Calculated properties

## plasma-free ALD of Pt metal on Pt(111) by successive pulses of Pt(CH2CHCH2)2, O3 and H2, doses: 10 Pa for 2 s then 100 Pa for 10 s then 100 Pa for 10 s, with 5 s purges
a mean-field microkinetic model on rev-vdW-DF2 (worse than guessing on published processes) results
remark: this model missed its lab check; the precursor already loosens a ligand as it lands; the model has no sink for the precursor's carbon, so any that stays limits growth; unlimited, CVD-like growth from an endless supply of gas, with solid C favoured
net Pt GPC at 100 °C: 59 atoms/nm²
net Pt GPC at 200 °C: 20000 atoms/nm²
net Pt GPC at 400 °C: 20 atoms/nm²